Calculated properties

| Compound | Space group | System | Method | Remark | Result |
|---|---|---|---|---|---|
| In3 Se4 | - | neutral selenium vacancy (V$_{\mathrm{Se}}$) (6-fold site) in a sheet, 28-atom cell | hybrid DFT (HSE06) | doubtful | E$_{vac}$ − E$_{F}$ 5.1 eV |
| Ag1 Mg1 Rb1 Te2 | - | (100)-oriented film, about 9 Å thick | hybrid DFT (HSE06) | - | theoretical bandgap energy 2.2 eV |
| Al1 Au2 Ba6 | Fmmm | (1 0 0)-oriented surface, 11.4 Å film | vdW-DF2 | - | E$_{vac}$ − E$_{F}$ 2.9 eV |
| Ge6 Se3 Sn1 Te4 | Cm | aluminum-for-tin substitution (Al$_{\mathrm{Sn}}$), 1 in 4 | DFT-PBEsol | - | unit-cell edge length a 7.270 Å; cell length b 4.091 Å; lattice parameter c 23.41 Å; average distance from the dopant site to its 6 nearest neighbors 2.828 Å; relative variation of the volume per atom -1.101 % |
| In4 Pd1 | P4/nbm | - | rMS-RPBEl | doubtful: it includes the strain energy of another functional's geometry | heat of formation -0.2 eV atom⁻¹ |
| Be1 Hg1 S3 Zn1 | Imm2 | - | OFR2 | - | theoretical direct band gap 1.392 eV |
| Ge1 S5 Sc6 | C2/m | (0 1 0)-oriented surface, 16.5 Å film | hybrid DFT (HSE06) | - | theoretical bandgap energy 0.0 eV |
| B3 Sn1 Ta4 | P6$_{3}$/mmc | neutral tantalum vacancy (V$_{\mathrm{Ta}}$) (3-fold site), 48-atom cell, from the pure elements | r2SCAN+SOC | doubtful: it includes the strain energy of another functional's geometry | defect formation enthalpy ΔH$_{f}$ 3.6 eV |